Compound & Space group & System & Theory & Shear modulus [GPa] & Young's modulus [GPa] \\
\hline
Be3Co & Pm-3m, no. 221 & - & r2SCAN & 73 & 190 \\
InEu3O & Pm-3m, no. 221 & - & r2SCAN & 30 & 75 \\
V5O6 & P-1, no. 2 & - & r²SCAN+U & 99.9 & 251 \\
EuNiAs & P63/mmc & - & r2SCAN & 42 & 107 \\
Gd2CoGe2 & C2/m & - & r2SCAN & 60 & 145 \\
rhombohedral AlLiK2F6 & R-3m, no. 166 & - & r2SCAN & 31 & 78 \\
Ir3Y & R-3m, no. 166 & - & r2SCAN & 41 & 117 \\
AlCaN & P4/nmm, no. 129 & - & r2SCAN & 61 & 148 \\
Al6ZnNbTi2 & Cmmm, no. 65 & spin-restricted & r2SCAN & 84 & 205 \\
RhGe & Pnma, no. 62 & spin-restricted & r2SCAN & 64 & 170 \\
GePN3 & P21, no. 4 & - & r2SCAN & 95 & 225 \\
MnSeO4·H2O & C2/c & - & r²SCAN+U & 19 & 49 \\
LuNaS2 & P-3m1, no. 164 & - & r2SCAN & 32 & 79 \\
TaNaF6 & Fm-3m, no. 225 & - & PBE & 9.3 & 24 \\
BaNi2GeP & P4/nmm & - & r2SCAN & 31 & 81 \\
PdNiGe2 & Pmn21, no. 31 & - & r2SCAN & 56 & 148 \\